Relaxed structures from a DFT study of these cases:
- a 2-atom Bi cluster on β-Si3N4(10-10) with 4.5 NH2 and 4.5 NH per nm²
- a single Bi adatom on β-Si3N4(10-10) with 4.5 NH2 and 4.5 NH per nm²
- a 3-atom Bi cluster on β-Si3N4(10-10) with 4.5 NH2 and 4.5 NH per nm²
- a 4-atom Bi cluster on β-Si3N4(10-10) with 4.5 NH2 and 4.5 NH per nm²
- a 5-atom Bi cluster on β-Si3N4(10-10) with 4.5 NH2 and 4.5 NH per nm²
- a 6-atom Bi cluster on β-Si3N4(10-10) with 4.5 NH2 and 4.5 NH per nm²

They can include metastable forms and reference structures, such as a clean host or a free molecule. Learned potentials proposed many of the starting structures, and made any amorphous part.

A slab (Bi4H30N54Si36), relaxed in rev-vdW-DF2 with the first 48 atoms held:
124
Lattice="11.5584 0 0 -1.5723 11.451 0 0 0 27.6" pbc="T T F"
H 10.956 0.417 2
H 8.768 2.326 2
H 6.58 4.234 2
H 4.391 6.142 2
H 2.203 8.051 2
H 0.014 9.96 2
H 4.838 0.961 3.159
H 2.649 2.87 3.159
H 0.461 4.778 3.159
H 9.831 6.686 3.159
H 7.642 8.595 3.159
H 5.454 10.504 3.159
Si 10.872 0.317 3.477
Si 8.683 2.225 3.477
Si 6.495 4.134 3.477
Si 4.306 6.042 3.477
Si 2.118 7.951 3.477
Si -0.071 9.859 3.477
N 5.232 0.477 3.956
N 9.247 0.663 3.975
N 3.044 2.386 3.956
N 7.058 2.571 3.975
N 0.855 4.294 3.956
N 4.87 4.48 3.975
N 10.225 6.203 3.956
N 2.681 6.388 3.975
N 8.037 8.111 3.956
N 0.493 8.297 3.975
N 5.848 10.02 3.956
N 9.863 10.205 3.975
N 0.355 1.511 4.179
N 9.725 3.42 4.179
N 7.536 5.328 4.179
N 5.348 7.237 4.179
N 3.159 9.145 4.179
N 0.971 11.054 4.179
Si 1.998 1.186 4.629
Si -0.19 3.095 4.629
Si 9.18 5.004 4.629
Si 6.991 6.912 4.629
Si 4.803 8.82 4.629
Si 2.614 10.729 4.629
Si 6.138 1.516 4.997
Si 3.95 3.425 4.997
Si 1.761 5.333 4.997
Si -0.427 7.242 4.997
Si 8.943 9.15 4.997
Si 6.754 11.059 4.997
N 7.255 0.606 5.953
N 5.064 2.511 5.955
N 2.876 4.418 5.958
N 0.686 6.325 5.955
N 10.055 8.233 5.954
N 7.868 10.143 5.956
N 2.119 1.261 6.367
N -0.065 3.173 6.369
N 9.307 5.084 6.369
N 7.12 6.994 6.369
N 4.93 8.903 6.37
N 2.741 10.81 6.369
Si 3.243 0.347 7.331
Si 1.056 2.256 7.331
Si 10.43 4.168 7.331
Si 8.243 6.078 7.33
Si 6.052 7.986 7.329
Si 3.862 9.897 7.332
Si 7.383 0.738 7.688
Si 5.194 2.645 7.688
Si 3.005 4.552 7.693
Si 0.816 6.463 7.689
Si 10.187 8.373 7.687
Si 8.001 10.282 7.689
N 9.02 0.409 8.169
N 6.831 2.316 8.168
N 4.642 4.223 8.178
N 2.453 6.131 8.174
N 0.266 8.044 8.157
N 9.637 9.952 8.165
N 4.156 1.425 8.314
N 1.957 3.339 8.331
N -0.23 5.25 8.335
N 9.14 7.16 8.336
N 6.954 9.067 8.342
N 4.787 10.958 8.344
N 0.177 1.229 8.428
N 9.547 3.138 8.424
N 7.357 5.045 8.418
N 5.166 6.955 8.416
N 2.979 8.863 8.42
N 0.793 10.773 8.43
Si 10.101 1.557 8.903
Si 7.912 3.465 8.892
Si 5.725 5.378 8.898
Si 3.532 7.285 8.896
Si 1.343 9.188 8.901
Si -0.843 11.097 8.906
H 5.291 10.405 9.045
H 4.432 1.044 9.222
H 2.295 2.901 9.19
H 0.13 4.804 9.18
H 9.513 6.706 9.171
H 7.357 8.589 9.15
N 10.034 1.277 10.618
N 7.841 3.191 10.61
N 5.656 5.13 10.622
N 3.469 7.012 10.617
N 1.261 8.878 10.607
N -0.915 10.807 10.617
H 9.122 1.534 11.011
H 6.917 3.403 11.002
H 4.765 5.49 10.993
H 2.529 7.221 10.976
H 0.328 9.104 10.971
H 9.718 11.028 10.999
H 6.418 5.576 11.138
H 4.126 7.598 11.141
H 10.764 1.752 11.154
H 8.544 3.699 11.151
H 1.942 9.413 11.158
H -0.214 11.319 11.161
Bi 5.908 0.286 11.86
Bi 3.826 2.425 12.013
Bi 1.934 11.351 13.654
Bi 5.599 1.913 14.371

A slab (Bi5H30N54Si36, net moment 1 μB), relaxed in r2SCAN+rVV10 with the first 48 atoms held:
125
Lattice="11.5584 0 0 -1.5723 11.451 0 0 0 27.6" pbc="T T F"
H 10.956 0.417 2
H 8.768 2.326 2
H 6.58 4.234 2
H 4.391 6.142 2
H 2.203 8.051 2
H 0.014 9.96 2
H 4.838 0.961 3.159
H 2.649 2.87 3.159
H 0.461 4.778 3.159
H 9.831 6.686 3.159
H 7.642 8.595 3.159
H 5.454 10.504 3.159
Si 10.872 0.317 3.477
Si 8.683 2.225 3.477
Si 6.495 4.134 3.477
Si 4.306 6.042 3.477
Si 2.118 7.951 3.477
Si -0.071 9.859 3.477
N 5.232 0.477 3.956
N 9.247 0.663 3.975
N 3.044 2.386 3.956
N 7.058 2.571 3.975
N 0.855 4.294 3.956
N 4.87 4.48 3.975
N 10.225 6.203 3.956
N 2.681 6.388 3.975
N 8.037 8.111 3.956
N 0.493 8.297 3.975
N 5.848 10.02 3.956
N 9.863 10.205 3.975
N 0.355 1.511 4.179
N 9.725 3.42 4.179
N 7.536 5.328 4.179
N 5.348 7.237 4.179
N 3.159 9.145 4.179
N 0.971 11.054 4.179
Si 1.998 1.186 4.629
Si -0.19 3.095 4.629
Si 9.18 5.004 4.629
Si 6.991 6.912 4.629
Si 4.803 8.82 4.629
Si 2.614 10.729 4.629
Si 6.138 1.516 4.997
Si 3.95 3.425 4.997
Si 1.761 5.333 4.997
Si -0.427 7.242 4.997
Si 8.943 9.15 4.997
Si 6.754 11.059 4.997
N 7.254 0.605 5.946
N 5.066 2.512 5.946
N 2.874 4.415 5.948
N 0.684 6.324 5.947
N 10.054 8.233 5.947
N 7.866 10.143 5.947
N 2.12 1.264 6.357
N -0.067 3.171 6.358
N 9.305 5.082 6.358
N 7.118 6.992 6.358
N 4.929 8.9 6.358
N 2.738 10.806 6.357
Si 3.231 0.335 7.306
Si 1.047 2.246 7.311
Si 10.42 4.157 7.31
Si 8.232 6.067 7.309
Si 6.042 7.974 7.309
Si 3.848 9.88 7.308
Si 7.367 0.72 7.673
Si 5.178 2.628 7.673
Si 2.988 4.536 7.677
Si 0.801 6.446 7.675
Si 10.172 8.356 7.675
Si 7.985 10.264 7.675
N 8.998 0.385 8.158
N 6.808 2.29 8.163
N 4.621 4.199 8.16
N 2.433 6.11 8.155
N 0.245 8.019 8.152
N 9.616 9.93 8.152
N 4.151 1.401 8.293
N 1.95 3.32 8.304
N -0.241 5.232 8.308
N 9.127 7.143 8.309
N 6.94 9.051 8.313
N 4.765 10.944 8.313
N 0.155 1.205 8.371
N 9.523 3.113 8.367
N 7.334 5.022 8.364
N 5.146 6.931 8.364
N 2.956 8.838 8.362
N 0.769 10.748 8.367
Si 7.897 3.452 8.844
Si 5.706 5.36 8.844
Si 3.517 7.268 8.85
Si 10.087 1.541 8.85
Si 1.329 9.175 8.851
Si -0.857 11.082 8.856
H 5.239 10.412 9.035
H 4.52 0.935 9.114
H 0.121 4.79 9.143
H 9.497 6.696 9.138
H 7.33 8.587 9.124
H 2.277 2.897 9.165
N 10.055 1.301 10.561
N 7.844 3.22 10.563
N 5.667 5.116 10.558
N 3.48 7.018 10.56
N 1.289 8.921 10.558
N -0.901 10.816 10.56
H 6.963 3.556 10.947
H 4.752 5.333 10.945
H 2.578 7.285 10.949
H 0.376 9.14 10.947
H 9.165 1.543 10.984
H 9.754 11.043 10.964
H 10.797 1.769 11.068
H 8.601 3.666 11.068
H 6.353 5.664 11.067
H 4.196 7.537 11.059
H 1.976 9.478 11.06
H -0.18 11.306 11.082
Bi 6.329 0.412 11.702
Bi 3.775 1.99 11.816
Bi 3.628 9.735 13.583
Bi 3.53 0.632 14.479
Bi 6.543 0.653 14.716

A slab (Bi5H30N54Si36, net moment 1 μB), relaxed in r2SCAN+rVV10 with the first 48 atoms held:
125
Lattice="11.5584 0 0 -1.5723 11.451 0 0 0 27.6" pbc="T T F"
H 10.956 0.417 2
H 8.768 2.326 2
H 6.58 4.234 2
H 4.391 6.142 2
H 2.203 8.051 2
H 0.014 9.96 2
H 4.838 0.961 3.159
H 2.649 2.87 3.159
H 0.461 4.778 3.159
H 9.831 6.686 3.159
H 7.642 8.595 3.159
H 5.454 10.504 3.159
Si 10.872 0.317 3.477
Si 8.683 2.225 3.477
Si 6.495 4.134 3.477
Si 4.306 6.042 3.477
Si 2.118 7.951 3.477
Si -0.071 9.859 3.477
N 5.232 0.477 3.956
N 9.247 0.663 3.975
N 3.044 2.386 3.956
N 7.058 2.571 3.975
N 0.855 4.294 3.956
N 4.87 4.48 3.975
N 10.225 6.203 3.956
N 2.681 6.388 3.975
N 8.037 8.111 3.956
N 0.493 8.297 3.975
N 5.848 10.02 3.956
N 9.863 10.205 3.975
N 0.355 1.511 4.179
N 9.725 3.42 4.179
N 7.536 5.328 4.179
N 5.348 7.237 4.179
N 3.159 9.145 4.179
N 0.971 11.054 4.179
Si 1.998 1.186 4.629
Si -0.19 3.095 4.629
Si 9.18 5.004 4.629
Si 6.991 6.912 4.629
Si 4.803 8.82 4.629
Si 2.614 10.729 4.629
Si 6.138 1.516 4.997
Si 3.95 3.425 4.997
Si 1.761 5.333 4.997
Si -0.427 7.242 4.997
Si 8.943 9.15 4.997
Si 6.754 11.059 4.997
N 7.249 0.599 5.945
N 5.062 2.507 5.948
N 0.688 6.327 5.949
N 10.056 8.232 5.944
N 7.864 10.14 5.942
N 2.875 4.417 5.95
N 2.121 1.269 6.356
N -0.065 3.176 6.357
N 9.31 5.088 6.357
N 7.122 6.999 6.356
N 4.931 8.909 6.356
N 2.74 10.817 6.356
Si 3.243 0.354 7.309
Si 1.054 2.256 7.311
Si 10.428 4.165 7.31
Si 8.243 6.079 7.306
Si 6.055 7.993 7.303
Si 3.863 9.902 7.306
Si 7.377 0.733 7.67
Si 5.188 2.636 7.674
Si 2.997 4.543 7.677
Si 0.808 6.455 7.676
Si 10.179 8.366 7.669
Si 7.99 10.276 7.665
N 9.012 0.402 8.135
N 6.825 2.31 8.148
N 9.626 9.944 8.125
N 4.635 4.215 8.154
N 2.446 6.122 8.16
N 0.255 8.033 8.152
N 4.143 1.431 8.292
N 1.95 3.339 8.299
N -0.236 5.247 8.304
N 9.138 7.155 8.305
N 6.953 9.063 8.302
N 4.765 10.972 8.296
N 0.165 1.222 8.381
N 9.537 3.13 8.378
N 7.348 5.036 8.365
N 5.155 6.946 8.356
N 2.965 8.86 8.365
N 0.78 10.768 8.376
Si 10.091 1.55 8.85
Si 7.908 3.463 8.846
Si 5.722 5.375 8.824
Si 3.53 7.289 8.824
Si 1.335 9.194 8.845
Si -0.856 11.091 8.844
H 9.487 6.72 9.149
H 7.298 8.632 9.149
H 4.342 1.103 9.227
H 2.179 2.986 9.218
H 0.067 4.842 9.181
H 5.049 10.583 9.185
N -0.929 10.787 10.54
N 10.027 1.277 10.553
N 7.859 3.223 10.556
N 5.659 5.188 10.554
N 3.474 7.102 10.562
N 1.289 8.936 10.56
H 9.116 1.502 10.942
H 4.781 5.567 10.906
H 2.57 7.462 10.879
H 0.354 9.109 10.922
H 9.714 11.018 10.918
H 6.962 3.446 10.97
H 6.419 5.646 11.044
H 4.183 7.657 11.034
H 10.728 1.79 11.079
H 8.586 3.694 11.083
H 1.918 9.542 11.078
H -0.237 11.298 11.079
Bi 4.732 3.304 13.022
Bi 2.602 5.347 13.096
Bi 3.51 0.763 13.196
Bi 0.084 4.043 13.161
Bi 0.719 1.295 13.734

A slab (Bi5H30N54Si36, net moment 1 μB), relaxed in r2SCAN+rVV10 with the first 48 atoms held:
125
Lattice="11.5584 0 0 -1.5723 11.451 0 0 0 27.6" pbc="T T F"
H 10.956 0.417 2
H 8.768 2.326 2
H 6.58 4.234 2
H 4.391 6.142 2
H 2.203 8.051 2
H 0.014 9.96 2
H 4.838 0.961 3.159
H 2.649 2.87 3.159
H 0.461 4.778 3.159
H 9.831 6.686 3.159
H 7.642 8.595 3.159
H 5.454 10.504 3.159
Si 10.872 0.317 3.477
Si 8.683 2.225 3.477
Si 6.495 4.134 3.477
Si 4.306 6.042 3.477
Si 2.118 7.951 3.477
Si -0.071 9.859 3.477
N 5.232 0.477 3.956
N 9.247 0.663 3.975
N 3.044 2.386 3.956
N 7.058 2.571 3.975
N 0.855 4.294 3.956
N 4.87 4.48 3.975
N 10.225 6.203 3.956
N 2.681 6.388 3.975
N 8.037 8.111 3.956
N 0.493 8.297 3.975
N 5.848 10.02 3.956
N 9.863 10.205 3.975
N 0.355 1.511 4.179
N 9.725 3.42 4.179
N 7.536 5.328 4.179
N 5.348 7.237 4.179
N 3.159 9.145 4.179
N 0.971 11.054 4.179
Si 1.998 1.186 4.629
Si -0.19 3.095 4.629
Si 9.18 5.004 4.629
Si 6.991 6.912 4.629
Si 4.803 8.82 4.629
Si 2.614 10.729 4.629
Si 6.138 1.516 4.997
Si 3.95 3.425 4.997
Si 1.761 5.333 4.997
Si -0.427 7.242 4.997
Si 8.943 9.15 4.997
Si 6.754 11.059 4.997
N 7.249 0.599 5.947
N 5.065 2.511 5.945
N 2.877 4.422 5.946
N 0.686 6.326 5.948
N 10.056 8.233 5.948
N 7.866 10.141 5.946
N 2.121 1.264 6.358
N -0.066 3.174 6.359
N 9.302 5.08 6.358
N 7.117 6.99 6.358
N 4.929 8.9 6.358
N 2.739 10.806 6.357
Si 3.236 0.338 7.306
Si 1.045 2.248 7.311
Si 10.416 4.155 7.31
Si 8.232 6.066 7.311
Si 6.045 7.976 7.309
Si 3.855 9.884 7.309
Si 7.369 0.723 7.674
Si 5.184 2.632 7.67
Si 2.991 4.54 7.673
Si 0.802 6.447 7.675
Si 10.172 8.357 7.676
Si 7.986 10.266 7.674
N 9.001 0.389 8.148
N 6.814 2.298 8.154
N 4.622 4.202 8.154
N 2.435 6.112 8.16
N 0.246 8.02 8.158
N 9.619 9.933 8.152
N 4.143 1.413 8.3
N 1.962 3.313 8.31
N -0.236 5.229 8.299
N 9.131 7.142 8.307
N 6.943 9.053 8.307
N 4.752 10.962 8.308
N 0.155 1.208 8.372
N 9.528 3.116 8.375
N 7.338 5.025 8.371
N 5.15 6.931 8.365
N 2.959 8.842 8.367
N 0.773 10.752 8.371
Si 5.71 5.359 8.844
Si 3.524 7.272 8.849
Si 1.331 9.178 8.848
Si 10.085 1.54 8.855
Si 7.9 3.451 8.859
Si -0.856 11.087 8.857
H 4.54 0.938 9.102
H 2.423 2.795 9.052
H 7.297 8.616 9.148
H 5.111 10.52 9.145
H 0.082 4.805 9.161
H 9.481 6.707 9.151
N 10.034 1.268 10.558
N 7.858 3.196 10.567
N 5.67 5.106 10.552
N 3.478 7.043 10.565
N 1.289 8.924 10.562
N -0.896 10.826 10.564
H 9.115 1.455 10.949
H 0.366 9.116 10.941
H 6.973 3.478 10.978
H 4.762 5.271 10.972
H 2.617 7.414 10.96
H 9.768 11.1 10.962
H 10.714 1.807 11.088
H 8.613 3.631 11.083
H 6.369 5.61 11.084
H 4.264 7.437 11.067
H 1.95 9.502 11.072
H -0.16 11.304 11.076
Bi 1.684 4.316 11.672
Bi 3.677 2.07 11.877
Bi 1.131 2.041 13.53
Bi 5.094 3.489 14.096
Bi 2.359 4.58 14.611

A slab (Bi5H30N54Si36, net moment 1 μB), relaxed in r2SCAN+rVV10 with the first 48 atoms held:
125
Lattice="11.5584 0 0 -1.5723 11.451 0 0 0 27.6" pbc="T T F"
H 10.956 0.417 2
H 8.768 2.326 2
H 6.58 4.234 2
H 4.391 6.142 2
H 2.203 8.051 2
H 0.014 9.96 2
H 4.838 0.961 3.159
H 2.649 2.87 3.159
H 0.461 4.778 3.159
H 9.831 6.686 3.159
H 7.642 8.595 3.159
H 5.454 10.504 3.159
Si 10.872 0.317 3.477
Si 8.683 2.225 3.477
Si 6.495 4.134 3.477
Si 4.306 6.042 3.477
Si 2.118 7.951 3.477
Si -0.071 9.859 3.477
N 5.232 0.477 3.956
N 9.247 0.663 3.975
N 3.044 2.386 3.956
N 7.058 2.571 3.975
N 0.855 4.294 3.956
N 4.87 4.48 3.975
N 10.225 6.203 3.956
N 2.681 6.388 3.975
N 8.037 8.111 3.956
N 0.493 8.297 3.975
N 5.848 10.02 3.956
N 9.863 10.205 3.975
N 0.355 1.511 4.179
N 9.725 3.42 4.179
N 7.536 5.328 4.179
N 5.348 7.237 4.179
N 3.159 9.145 4.179
N 0.971 11.054 4.179
Si 1.998 1.186 4.629
Si -0.19 3.095 4.629
Si 9.18 5.004 4.629
Si 6.991 6.912 4.629
Si 4.803 8.82 4.629
Si 2.614 10.729 4.629
Si 6.138 1.516 4.997
Si 3.95 3.425 4.997
Si 1.761 5.333 4.997
Si -0.427 7.242 4.997
Si 8.943 9.15 4.997
Si 6.754 11.059 4.997
N 7.25 0.598 5.947
N 5.06 2.507 5.946
N 2.874 4.417 5.947
N 0.688 6.33 5.945
N 10.058 8.237 5.945
N 7.867 10.142 5.947
N 2.125 1.267 6.358
N -0.064 3.176 6.358
N 9.304 5.082 6.358
N 7.114 6.988 6.358
N 4.926 8.897 6.358
N 2.74 10.808 6.358
Si 3.241 0.342 7.309
Si 1.05 2.25 7.308
Si 10.416 4.158 7.309
Si 8.226 6.063 7.309
Si 6.041 7.973 7.311
Si 3.855 9.883 7.31
Si 7.367 0.722 7.675
Si 5.18 2.633 7.673
Si 2.994 4.541 7.675
Si 0.804 6.449 7.672
Si 10.173 8.357 7.672
Si 7.984 10.264 7.675
N 6.812 2.298 8.143
N 9 0.386 8.158
N 4.626 4.207 8.153
N 2.435 6.114 8.155
N 0.245 8.02 8.156
N 9.618 9.93 8.154
N 4.136 1.421 8.307
N 1.948 3.328 8.312
N -0.227 5.223 8.314
N 9.143 7.131 8.297
N 6.945 9.047 8.301
N 4.753 10.96 8.307
N 0.153 1.209 8.362
N 9.525 3.116 8.367
N 7.34 5.025 8.375
N 5.15 6.933 8.374
N 2.961 8.842 8.371
N 0.773 10.748 8.365
Si 10.084 1.545 8.848
Si 1.332 9.177 8.846
Si -0.854 11.089 8.843
Si 7.895 3.447 8.853
Si 5.711 5.36 8.857
Si 3.522 7.268 8.854
H 0.248 4.691 9.035
H 4.491 0.983 9.147
H 2.328 2.87 9.131
H 9.531 6.664 9.108
H 7.273 8.626 9.162
H 5.103 10.525 9.151
N 10.047 1.296 10.563
N 7.84 3.161 10.553
N 5.669 5.1 10.564
N 3.482 7.013 10.564
N 1.29 8.926 10.556
N -0.907 10.866 10.559
H 9.124 1.502 10.938
H 6.927 3.377 10.943
H 9.786 11.242 10.943
H 4.77 5.343 10.969
H 2.587 7.269 10.97
H 0.384 9.11 10.973
H 10.708 1.879 11.067
H 8.536 3.67 11.091
H 6.397 5.583 11.08
H 4.215 7.491 11.076
H 1.994 9.428 11.084
H -0.128 11.274 11.063
Bi -0.584 5.956 11.769
Bi 8.891 8.131 11.81
Bi 8.608 5.634 13.546
Bi -1.244 9.508 14.046
Bi -0.388 6.721 14.696

A slab (Bi5H30N54Si36, net moment 1 μB), relaxed in PBEsol with the first 48 atoms held:
125
Lattice="11.5584 0 0 -1.5723 11.451 0 0 0 27.6" pbc="T T F"
H 10.956 0.417 2
H 8.768 2.326 2
H 6.58 4.234 2
H 4.391 6.142 2
H 2.203 8.051 2
H 0.014 9.96 2
H 4.838 0.961 3.159
H 2.649 2.87 3.159
H 0.461 4.778 3.159
H 9.831 6.686 3.159
H 7.642 8.595 3.159
H 5.454 10.504 3.159
Si 10.872 0.317 3.477
Si 8.683 2.225 3.477
Si 6.495 4.134 3.477
Si 4.306 6.042 3.477
Si 2.118 7.951 3.477
Si -0.071 9.859 3.477
N 5.232 0.477 3.956
N 9.247 0.663 3.975
N 3.044 2.386 3.956
N 7.058 2.571 3.975
N 0.855 4.294 3.956
N 4.87 4.48 3.975
N 10.225 6.203 3.956
N 2.681 6.388 3.975
N 8.037 8.111 3.956
N 0.493 8.297 3.975
N 5.848 10.02 3.956
N 9.863 10.205 3.975
N 0.355 1.511 4.179
N 9.725 3.42 4.179
N 7.536 5.328 4.179
N 5.348 7.237 4.179
N 3.159 9.145 4.179
N 0.971 11.054 4.179
Si 1.998 1.186 4.629
Si -0.19 3.095 4.629
Si 9.18 5.004 4.629
Si 6.991 6.912 4.629
Si 4.803 8.82 4.629
Si 2.614 10.729 4.629
Si 6.138 1.516 4.997
Si 3.95 3.425 4.997
Si 1.761 5.333 4.997
Si -0.427 7.242 4.997
Si 8.943 9.15 4.997
Si 6.754 11.059 4.997
N 7.868 10.144 5.949
N 7.252 0.603 5.951
N 5.064 2.51 5.953
N 2.876 4.419 5.955
N 0.69 6.329 5.955
N 10.059 8.236 5.951
N 2.127 1.27 6.363
N -0.06 3.177 6.364
N 9.314 5.088 6.365
N 7.127 6.999 6.365
N 4.938 8.909 6.364
N 2.747 10.817 6.363
Si 3.248 0.355 7.322
Si 1.059 2.257 7.324
Si 10.432 4.167 7.324
Si 8.248 6.081 7.321
Si 6.061 7.996 7.319
Si 3.87 9.904 7.32
Si 7.38 0.732 7.682
Si 5.191 2.636 7.683
Si 2.999 4.543 7.685
Si 0.81 6.455 7.687
Si 10.181 8.367 7.682
Si 7.994 10.277 7.679
N 9.629 9.944 8.149
N 9.015 0.403 8.155
N 6.826 2.31 8.162
N 4.637 4.214 8.166
N 2.447 6.12 8.174
N 0.258 8.032 8.171
N 4.152 1.425 8.321
N 1.951 3.339 8.326
N -0.238 5.248 8.337
N 9.141 7.153 8.341
N 6.964 9.055 8.34
N 4.78 10.96 8.332
N 0.173 1.223 8.403
N 9.543 3.131 8.401
N 7.354 5.038 8.391
N 5.16 6.947 8.383
N 2.971 8.859 8.385
N 0.787 10.77 8.397
Si 5.723 5.372 8.85
Si 10.098 1.55 8.882
Si 7.912 3.46 8.874
Si 3.531 7.285 8.853
Si 1.339 9.195 8.871
Si -0.85 11.092 8.879
H 9.604 6.635 9.095
H 7.441 8.53 9.08
H 5.214 10.464 9.115
H 4.465 1.009 9.2
H 2.272 2.917 9.2
H 0.161 4.772 9.151
N 10.024 1.271 10.589
N 7.851 3.209 10.588
N 5.641 5.182 10.588
N 3.45 7.106 10.603
N 1.288 8.941 10.595
N -0.93 10.79 10.582
H 4.743 5.566 10.924
H 2.535 7.518 10.89
H 0.333 9.14 10.934
H 9.688 11.029 10.932
H 9.097 1.521 10.959
H 6.935 3.44 10.991
H 10.729 1.787 11.131
H 8.574 3.701 11.119
H 6.398 5.668 11.077
H 4.173 7.665 11.069
H 1.907 9.585 11.102
H -0.26 11.341 11.133
Bi 4.757 3.408 13.091
Bi 2.657 5.435 13.153
Bi 3.549 0.865 13.305
Bi 0.133 4.151 13.291
Bi 0.8 1.445 13.887

A slab (Bi5H30N54Si36, net moment 1 μB), relaxed in rev-vdW-DF2 with the first 48 atoms held:
125
Lattice="11.5584 0 0 -1.5723 11.451 0 0 0 27.6" pbc="T T F"
H 10.956 0.417 2
H 8.768 2.326 2
H 6.58 4.234 2
H 4.391 6.142 2
H 2.203 8.051 2
H 0.014 9.96 2
H 4.838 0.961 3.159
H 2.649 2.87 3.159
H 0.461 4.778 3.159
H 9.831 6.686 3.159
H 7.642 8.595 3.159
H 5.454 10.504 3.159
Si 10.872 0.317 3.477
Si 8.683 2.225 3.477
Si 6.495 4.134 3.477
Si 4.306 6.042 3.477
Si 2.118 7.951 3.477
Si -0.071 9.859 3.477
N 5.232 0.477 3.956
N 9.247 0.663 3.975
N 3.044 2.386 3.956
N 7.058 2.571 3.975
N 0.855 4.294 3.956
N 4.87 4.48 3.975
N 10.225 6.203 3.956
N 2.681 6.388 3.975
N 8.037 8.111 3.956
N 0.493 8.297 3.975
N 5.848 10.02 3.956
N 9.863 10.205 3.975
N 0.355 1.511 4.179
N 9.725 3.42 4.179
N 7.536 5.328 4.179
N 5.348 7.237 4.179
N 3.159 9.145 4.179
N 0.971 11.054 4.179
Si 1.998 1.186 4.629
Si -0.19 3.095 4.629
Si 9.18 5.004 4.629
Si 6.991 6.912 4.629
Si 4.803 8.82 4.629
Si 2.614 10.729 4.629
Si 6.138 1.516 4.997
Si 3.95 3.425 4.997
Si 1.761 5.333 4.997
Si -0.427 7.242 4.997
Si 8.943 9.15 4.997
Si 6.754 11.059 4.997
N 7.25 0.601 5.954
N 5.064 2.509 5.958
N 2.877 4.418 5.96
N 0.689 6.328 5.959
N 10.058 8.233 5.954
N 7.866 10.141 5.951
N 2.12 1.268 6.367
N -0.065 3.175 6.369
N 9.311 5.087 6.368
N 7.125 7 6.367
N 4.933 8.911 6.367
N 2.74 10.818 6.367
Si 3.252 0.364 7.332
Si 1.063 2.266 7.335
Si 10.437 4.175 7.333
Si 8.253 6.089 7.328
Si 6.066 8.006 7.325
Si 3.873 9.914 7.328
Si 7.392 0.75 7.686
Si 5.204 2.654 7.691
Si 3.013 4.559 7.694
Si 0.823 6.47 7.693
Si 10.194 8.383 7.685
Si 8.006 10.293 7.68
N 9.034 0.426 8.143
N 9.647 9.967 8.138
N 6.846 2.333 8.163
N 4.656 4.237 8.173
N 2.465 6.143 8.177
N 0.276 8.054 8.166
N 4.158 1.445 8.317
N 1.962 3.354 8.326
N -0.227 5.263 8.332
N 9.148 7.172 8.334
N 6.967 9.079 8.332
N 4.78 10.986 8.325
N 0.187 1.245 8.442
N 9.559 3.151 8.437
N 7.37 5.059 8.421
N 5.177 6.969 8.408
N 2.986 8.883 8.419
N 0.801 10.792 8.436
Si 10.105 1.563 8.904
Si 7.923 3.478 8.9
Si 5.738 5.393 8.878
Si 3.546 7.305 8.874
Si 1.349 9.209 8.895
Si -0.842 11.106 8.899
H 0.065 4.862 9.224
H 9.499 6.73 9.184
H 7.325 8.633 9.177
H 5.073 10.586 9.215
H 4.345 1.12 9.265
H 2.175 3.014 9.265
N 10.002 1.245 10.607
N 7.846 3.208 10.615
N 5.663 5.181 10.612
N 3.47 7.096 10.619
N 1.275 8.92 10.616
N -0.951 10.766 10.597
H 2.56 7.471 10.939
H 9.661 10.963 10.943
H 9.073 1.471 10.978
H 6.931 3.427 11.017
H 4.772 5.535 10.978
H 0.32 9.085 10.957
H 6.425 5.637 11.12
H 4.198 7.628 11.11
H 10.697 1.738 11.176
H 8.568 3.677 11.166
H 1.885 9.543 11.157
H -0.301 11.302 11.181
Bi 4.478 2.949 12.863
Bi 2.436 5.083 12.933
Bi -0.148 3.902 13.322
Bi 3.214 0.483 13.52
Bi 0.46 1.204 14.149
